DFT results

- rhombohedral CsCuF6 in R-3, #148, +1% (10-10) biaxial strain: PBEsol (remark: doubtful) direction-averaged hole mass m_h (harmonic mean) 8.972 m_0
- MgTaVO6 in Cm: PBEsol direction-averaged hole mass m_h (harmonic mean) 2.114 m_0
- C14H4Se12 in P-1: rVV10 direction-averaged hole mass m_h (harmonic mean) 1.208 m_0
- triclinic C16H11N3 in P-1, #2, at 4 GPa: r2SCAN+D3(BJ) (remark: doubtful: the cell isn't fully relaxed) direction-averaged hole mass m_h (harmonic mean) 1.510 m_0